Ta1 Ti1 [P4/nmm], superlattice with 2/2 periodicity by PBEsol -> cell volume per atom 17.2 A^3/atom
Co1 Mn1 Si1 [Pnma] by r2SCAN -> DOS within ~0.4 eV of E_F 0.319 states/eV per atom, degree of spin polarisation around E_F -11.46 %, max. atomic spin moment m_s 3.438 μ_B [experiment: ordered moment = 3 μB (TiNiSi type, for Mn, approximate)]
Au1 B4 Mg1 [P6/mmm], superlattice with 1/1 periodicity by TM -> ΔH_f 0.24 eV atom⁻¹
Ga1 Ir1 Li1 Ni1 [F-43m] by r2SCAN -> cell volume per atom 12.1 A^3/atom
ordered Ba0.5Sr0.5NiZnGe2 [C222] by r2SCAN+rVV10 -> cell volume per atom 19.1 A^3/atom
Ti3Pt [Pm-3n] by r2SCAN -> DOS within ~0.4 eV of E_F 1.163 states/eV per atom
Cl2 Cr1 F1 In1 [P4/mmm] by vdW-DF2 -> DOS within ~0.4 eV of E_F 0.173 states/eV per atom, degree of spin polarisation around E_F 99.98 %, max. atomic spin moment m_s 3.774 μ_B
VWB4 [Pmma], 2 + 2 superlattice by r2SCAN -> cell volume per atom 8.3 A^3/atom
Al2 Cu2 Rh1 [P4/m], superlattice with 1/1 periodicity by r2SCAN -> ΔH_f -0.46 eV atom⁻¹
Zr2HfGeO8 [I-4], 1 + 1 superlattice by HSE06 -> E_onset (α = 10 μm⁻¹) 6.266 eV, optical reflectivity at a wavelength of 589 nm 12.34 %, refractive index n (λ = 589 nm) 2.083, 589 nm extinction coefficient 0.000, refractive index n (λ = 193 nm) 2.797, 193 nm extinction coefficient 0.259
As2 Er1 P2 Pd2 Y1 [P4mm], superlattice with 1/1 periodicity by MACE-MPA-0 (machine-learned potential) -> cell volume per atom 18.8 A^3/atom
As1 Bi1 Ge2 Se2 [Cm], superlattice with 1/1 periodicity by rev-vdW-DF2 -> DOS within ~0.4 eV of E_F 0.187 states/eV per atom